Q: What does DFT (r2SCAN) give for UB4 [P4/mbm]?
A: The cohesive energy is 6.61 eV per atom.
When it is measured, the cohesive energy is 6.36 eV per atom (tetragonal, atomization energy from thermochemical data at 298 K).

Task: estimate the RPA result for Na2SO3 [P-3] (on the r2SCAN structure).
Answer: cohesive energy 3.86 eV per atom
Experimentally, it has a cohesive energy of 2364 kJ/mol, or 4.0835 eV per atom (enthalpy of atomisation at 298 K).